{"compound": "Sc₂Cl₃ (scandium sesquichloride)", "space_group": "Pbam", "method": "r2SCAN", "atomic volume [Å3/atom]": 27.8}